Computed values

DFT-PBEsol run on Ga₅NP₄ (space group #44) finished: V/N = 18.1 Å³ per atom
DFT (LDA) run on CaFeTeO₆ (space group #149), neutral interstitial hydrogen atom, 27-atom cell (remark: doubtful: the moment doesn't fit the electron count, so bands are partly filled on this k-mesh) finished: net μ_spin per cell = 5.515 μ_B, largest local magnetic moment (spin contribution) = 1.599 μ_B
DFT-r2SCAN run on CoPt₂Ni₄ (space group #160) finished: E_f = 0.01 eV per atom
DFT-r2SCAN run on HfZrCGe (space group #187), neutral zirconium vacancy, 32-atom cell, from the pure elements (remark: doubtful) finished: formation enthalpy = 4.54 eV
N12 run on CsKIn₂I₄ (space group #10), neutral indium vacancy (site 2 of 2), 32-atom cell finished: net μ_spin per cell = 0.998 μ_B, largest local magnetic moment (spin contribution) = 0.115 μ_B
rVV10 run on Mo₃VSe₄Te₄ (space group #156), neutral molybdenum vacancy (site 1 of 3), 36-atom cell (remark: doubtful: the moment doesn't fit the electron count, so bands are partly filled on this k-mesh) finished: DOS within ~0.4 eV of EF = 0.431 states/eV per atom, spin polarization near EF = -6.46 %, net μ_spin per cell = 2.706 μ_B, largest local magnetic moment (spin contribution) = 0.882 μ_B
PET-OMat-S (machine-learned potential) run on In2S3 (space group R-3c), Sb substituting for S, 1 in 24 finished: ΔE_sub = 2.16 eV
DFT-PBEsol run on HgSb₂ (space group #164), bismuth atom occupying an antimony lattice site, 5.56% Bi finished: DOS within ~0.4 eV of EF = 0.402 states/eV per atom
DFT-r2SCAN run on CaPt₄Ge₂ (space group #136), neutral germanium self-interstitial, 28-atom cell finished: maximum host-atom displacement Δr_max = 1.827 Å
DFT-PBEsol run on K2In2I5Br (space group P1) finished: V/N = 41.4 Å³ per atom
DFT-r2SCAN run on Sc₂FeS₄ (space group #141), cobalt atom occupying an iron lattice site, 1 in 4 finished: net μ_spin per cell = 15 μ_B, largest local magnetic moment (spin contribution) = 3.452 μ_B
DFT (LDA) run on cubic potassium germanium fluoride, (111) face, 14.2 Å film finished: calculated energy gap = 6.20 eV
MS-PBEl run on vanadium metal (space group #223), (001) face, 8.9 Å film finished: DOS within ~0.2 eV of EF = 1.456 states/eV per atom
MACE-MPA-0 (machine-learned potential) run on SrCa₃Pd₂Ni₂As₈ (space group #8) finished: E_f = -0.72 eV per atom
DFT-HSE06 run on Ca₅Zn₄Ge, slab model of the (110) surface, about 10 Å thick (on the ordered crystal's own axes), with Sr for the outermost Ca finished: DOS within ~0.2 eV of EF = 0.601 states/eV per atom
DFT-r2SCAN run on MgAgCl₃ (space group #148), (101̄1) face, 10.7 Å film finished: ionization potential (IP) = 7.26 eV